At the MS0 level, Pt4Pd3Al (space group #12) shows a density of states within about 0.4 eV of the Fermi energy of 0.886 states/eV per atom.
According to HSE06, the neutral Rh_Hf defect in HfRh2Zn (space group #225) (periodic cell with 32 atoms) has a density of states within about 0.4 eV of the Fermi energy of 0.237 states/eV per atom.
At the r2SCAN-L level, Mg8Au3Sn2 (space group Cmmm) shows a density of states within about 0.4 eV of the Fermi energy of 0.303 states/eV per atom.
At the LDA level, Ba3InSb2O9 (space group #164) shows a density of states within about 0.4 eV of the Fermi energy of 0.057 states/eV per atom.